The reaction C6H15Si* + H2 → C6H16Si + H* at a full inhibitor layer of butyl(dimethylamino)dimethylsilane (bound by SiMe2(nBu)(NMe2) + H* → SiC6H15* + C2H7N; 2.1 per nm²) on a-SiO<sub>2</sub> with a surface OH coverage of 4.1 per nm² (1.45 nm² cell) was studied in optB88-vdW//r²SCAN+rVV10 (remark: r2SCAN+rVV10 missed its lab check on layers' densities and losses; one patch of a glass that a learned potential made; the slab has a lower form), where its energy barrier with respect to the adsorbed state equals 2.51 eV, its TS energy relative to separated reactants equals 2.44 eV, its energy of the adsorbed products relative to the separated reactants equals 1.20 eV, its E(separated products) − E(separated reactants) equals 2.01 eV and its energy cost of desorbing the volatile by-product equals 0.81 eV. The reaction N-H* + Hf(NMe2)4 → N-Hf(NMe2)3* + HNMe2 (Hf(NMe2)4 = tetrakis(dimethylamido)hafnium) on β-Si<sub>3</sub>N<sub>4</sub>(0001) functionalized with Si-H (6.0 nm⁻²) and NH (6.0 nm⁻²) (1.50 nm² cell) was studied in ωB97M-V//r²SCAN+rVV10 (remark: r2SCAN+rVV10 missed its lab check on barriers), where its energy barrier with respect to the adsorbed state equals 0.90 eV and its TS energy relative to separated reactants equals -0.13 eV. Within rev-vdW-DF2//r²SCAN+rVV10, the reaction C2H5S2* → C2H4 + HS* + S* at a full inhibitor layer of 1,2-ethanedithiol (bound by ethanedithiol → C2H5S2* + ½ H2; 3.4 per nm²) on bare TiN(100) (1.78 nm² cell) (remark: r2SCAN+rVV10 missed its lab check on layers' densities and losses; a structure isn't fully relaxed; the reference surface relaxed to a lower form) is found to have an activation energy (E<sub>act</sub>) of 1.64 eV. The reaction Si-H* + Si3H8 → Si-SiH2(SiH3)* + SiH4 on H-passivated Si(110) with a single H bonded to every outermost Si atom (1.25 nm² cell) was studied in HSE06-D3(BJ)//r²SCAN+rVV10 (remark: r2SCAN+rVV10 missed its lab check on barriers), where its energy barrier with respect to the adsorbed state equals 2.39 eV and its TS energy relative to separated reactants equals 1.89 eV. Within rev-vdW-DF2//r²SCAN+rVV10, the reaction C4H9S* + H* → BuSH at a full inhibitor layer of butanethiol (bound by BuSH + OH* → C4H9S* + H2O; 5.8 per nm²) on hydroxylated hexagonal La<sub>2</sub>O<sub>3</sub>(0001) (10.0 OH/nm²) (1.20 nm² cell) (remark: r2SCAN+rVV10 missed its lab check on layers' densities and losses; the slab has a lower form; the surface has many forms, and lower ones may exist) is found to have an activation energy (E<sub>act</sub>) of 0.69 eV, an energy of reaction to the adsorbed products of 0.59 eV, a reaction energy to the separated products of 1.28 eV and an energy cost of desorbing the volatile by-product of 0.69 eV. The reaction Co(CO)2(C5H4)* + H2 → Co(CO)(C5H4)(H2)* + CO (with the co-reactant's H-H bond parted) on Cu2O(100) with 5.6 bridging OH per nm² (a model of copper's native oxide), carrying the product of CoCp(CO)2 → C7H4CoO2* + H* (by C-H scission) (1.43 nm² cell) was studied in HSE06-D3(BJ)//r²SCAN+rVV10 (remark: not checked against measurements; a higher saddle may lie on the way; a spin crossing wasn't calculated; an approximate top, which may be no true saddle; its electronic state is in doubt; the precursor's own reaction is doubtful), where its energy barrier with respect to the adsorbed state equals 1.67 eV and its TS energy relative to separated reactants equals 1.54 eV. Within rev-vdW-DF2//r²SCAN+rVV10, the reaction MoO2(acac)* + H2 → MoHO2* + Hacac on amorphous MoO3 with 4.1 OH per nm² (a model of molybdenum's native oxide), carrying the product of O-H* + MoO2(acac)2 → O-MoO2(acac)* + Hacac (1.46 nm² cell) (remark: not checked against measurements; from a constrained structure, not a true saddle; one patch of a glass that a learned potential made; the precursor's own reaction is doubtful) is found to have an energy barrier with respect to the adsorbed state of 1.45 eV and a TS energy relative to separated reactants of 1.36 eV. The reaction C4H9S* → C4H8 + S* + H* at a full inhibitor layer of butanethiol (bound by BuSH → C4H9S* + ½ H2; 5.0 per nm²) on Mo(110), with half a layer of O in threefold hollows (2×1) (1.82 nm² cell) was studied in r²SCAN+rVV10 (remark: this method missed its lab check on layers' densities and losses), where its activation energy (E<sub>act</sub>) equals 1.45 eV, its energy of reaction to the adsorbed products equals 0.28 eV, its reaction energy to the separated products equals 1.04 eV and its energy cost of desorbing the volatile by-product equals 0.76 eV. Within r²SCAN+rVV10, the reaction N-H* + Ru(EtCp)2 → N-Ru(EtCp)* + EtCpH (Ru(EtCp)2 = bis(ethylcyclopentadienyl)ruthenium) on aminated monoclinic HfO2(001), with 3.8 bridging NH2 and 3.8 bridging OH per nm² (1.06 nm² cell) (remark: this method missed its lab check on barriers; crowded by its periodic images; the slab has a lower form) is found to have an energy barrier with respect to the adsorbed state of 2.57 eV. Within HSE06-D3(BJ)//r²SCAN+rVV10, the reaction C6H11O* + H* → C6H12O at a full inhibitor layer of 3-hexyne (bound by hexyne + H* → C6H11*; 2.7 per nm²) on W native oxide, modeled as a-WO<sub>3</sub> with 4.1 OH/nm² (1.46 nm² cell) (remark: r2SCAN+rVV10 missed its lab check on layers' densities and losses; one patch of a glass that a learned potential made) is found to have an activation energy (E<sub>act</sub>) of 1.94 eV, an energy of reaction to the adsorbed products of 0.50 eV, a reaction energy to the separated products of 1.71 eV and an energy cost of desorbing the volatile by-product of 1.22 eV. Within optB88-vdW//r²SCAN+rVV10, the reaction Mo(PhEt)(PhEt·H)* + H2 → MoH(PhEt)(PhEt·H)* + H* (with that H on an atom that held the fragment) on amorphous Ta<sub>2</sub>O<sub>5</sub> (4.7 OH per nm²) after chemisorption of Mo(PhEt)2 as O-Mo(PhEt)(PhEt·H)* at O-H* sites, with no ligand released (1.27 nm² cell) (remark: not checked against measurements; a higher saddle may lie on the way; a lower path may exist; includes a rearrangement of the surface; one patch of a glass that a learned potential made; the adsorbed and transition states count from slightly different forms of the surface; the precursor's own reaction is doubtful; the reference surface isn't in its lowest form; the slab has a lower form; the surface rearranged as it relaxed) is found to have an energy barrier with respect to the adsorbed state of 1.49 eV. Within HSE06-D3(BJ)//r²SCAN+rVV10, the reaction Ru(dmbd)(CO)3 → Ru(dmbd)(CO)2* + CO (Ru(dmbd)(CO)3 = tricarbonyl(2,3-dimethylbutadiene)ruthenium) on a-InGaZnO<sub>4</sub> with a surface OH coverage of 6.9 per nm² (1.16 nm² cell) (remark: r2SCAN+rVV10 missed its lab check on barriers; one patch of a glass that a learned potential made; the slab has a lower form) is found to have an energy barrier with respect to the adsorbed state of 1.66 eV and a TS energy relative to separated reactants of 0.70 eV. The reaction Mo(C6H6)2 → C12H11Mo* + H* (by C-H scission, on the surface's metal atoms) on bare cubic TaN(100), distorted (1.54 nm² cell) was studied in rev-vdW-DF2//r²SCAN+rVV10 (remark: r2SCAN+rVV10 missed its lab check on barriers; a lower, reacted state exists; a structure isn't fully relaxed; its electronic state is in doubt; the ideal slab's distortion is peculiar to this cell; the saddle may be that of another motion), where its energy barrier with respect to the adsorbed state equals 1.59 eV. Within rev-vdW-DF2//r²SCAN+rVV10, the reaction SiC5H14N* → SiC4H12N* + CH* + H* at a full inhibitor layer of (dimethylamino)trimethylsilane (bound by SiMe3(NMe2) → SiC5H14N* + ½ H2; 1.9 per nm²) on bare Ir(111) (1.59 nm² cell) (remark: r2SCAN+rVV10 missed its lab check on layers' densities and losses) is found to have an activation energy (E<sub>act</sub>) of 0.45 eV. Within r²SCAN+rVV10, the reaction imidazole → N2C3H3* + H* (by N-H scission) on bare Ru(0001) (1.01 nm² cell) (remark: this method missed its lab check on barriers) is found to have an energy barrier with respect to the adsorbed state of 0.77 eV and a TS energy relative to separated reactants of -1.27 eV. The reaction MoCl5 → MoCl4* + Cl* (opening one of the surface's Si-Ge bonds) on Si0.5Ge0.5(100), with OH on each dimer's Si and H on its Ge, on alternate sides of the row (1.22 nm² cell) was studied in optB88-vdW//r²SCAN+rVV10 (remark: r2SCAN+rVV10 missed its lab check on barriers; one random arrangement of the alloy), where its energy barrier with respect to the adsorbed state equals 1.12 eV and its TS energy relative to separated reactants equals -0.58 eV. The reaction Ru(dmpd)2 → C14H21Ru* + H* (by C-H scission; Ru(dmpd)2 = bis(2,4-dimethylpentadienyl)ruthenium) on bare Cu(111) (1.48 nm² cell) was studied in RPBE//r²SCAN+rVV10 (remark: r2SCAN+rVV10 missed its lab check on barriers), where its energy barrier with respect to the adsorbed state equals 1.62 eV and its TS energy relative to separated reactants equals 2.27 eV. The reaction O-H* + Ru(EtCp)(dmpd) → O-Ru(EtCp)* + Hdmpd (Ru(EtCp)(dmpd) = (2,4-dimethylpentadienyl)(ethylcyclopentadienyl)ruthenium) on hydroxylated ZrO<sub>2</sub>(-111) in the monoclinic phase, with 4.5 bridging OH/nm² (1.33 nm² cell) was studied in rev-vdW-DF2//r²SCAN+rVV10 (remark: r2SCAN+rVV10 missed its lab check on barriers), where its energy barrier with respect to the adsorbed state equals 1.40 eV and its TS energy relative to separated reactants equals 0.56 eV. The reaction Si-H* + Hf(OtBu)4 → Si-OtBu* + HfH(OtBu)3 (Hf(OtBu)4 = tetrakis(tert-butoxo)hafnium) on 4H-SiC(0001) slab with every top-layer silicon atom terminated by one hydrogen atom (1.56 nm² cell) was studied in rev-vdW-DF2//r²SCAN+rVV10 (remark: r2SCAN+rVV10 missed its lab check on barriers; a lower path may exist; on the hexagonally stacked one of this polytype's two terraces), where its energy barrier with respect to the adsorbed state equals 3.01 eV and its TS energy relative to separated reactants equals 2.35 eV. The reaction Co(C5H5)* + H2 → CoH(C5H5)* + H* (with that H on an atom that held the fragment) on amorphous Al2O3 with 7.2 OH per nm², carrying the product of O-H* + CoCp2 → O-Co(C5H5)* + CpH (1.11 nm² cell) was studied in optB88-vdW//r²SCAN+rVV10 (remark: not checked against measurements; includes a rearrangement of the surface; one patch of a glass that a learned potential made; the precursor's own reaction is doubtful; the reference surface isn't in its lowest form; the slab has a lower form), where its energy barrier with respect to the adsorbed state equals 0.40 eV. Within rev-vdW-DF2//r²SCAN+rVV10, the reaction hexyne → C6H10* (in which its C bonds to the surface's O; hexyne = 3-hexyne) on disordered RuO<sub>2</sub>/Ru(0001) with 3.8 OH nm⁻², a stand-in for ruthenium's native oxide (1.57 nm² cell) (remark: r2SCAN+rVV10 missed its lab check on barriers; its electronic state is in doubt; one patch of a glass that a learned potential made) is found to have an energy barrier with respect to the adsorbed state of 0.80 eV and a TS energy relative to separated reactants of -0.21 eV. The reaction Ta(NtBu)(NMe2)3 → Ta(NtBu)(NMe2)2* + NMe2* (Ta(NtBu)(NMe2)3 = (tert-butylimido)tris(dimethylamido)tantalum) at a full inhibitor layer of aniline (bound by aniline → C6H6N* + ½ H2; 2.7 per nm²), less one molecule per cell, on clean W(110) surface (1.48 nm² cell) was studied in optB88-vdW//r²SCAN+rVV10 (remark: not checked against measurements; its electronic state is in doubt), where its energy barrier with respect to the adsorbed state equals 1.13 eV. Within r²SCAN+rVV10, the reaction Mo(PhEt)2 → C16H19Mo* + H* (by C-H scission; Mo(PhEt)2 = bis(ethylbenzene)molybdenum) on clean Co(0001) surface (1.47 nm² cell) (remark: this method missed its lab check on barriers; a higher saddle may lie on the way; a lower path may exist; the adsorbed molecule has a nearly broken bond) is found to have an energy barrier with respect to the adsorbed state of 0.44 eV.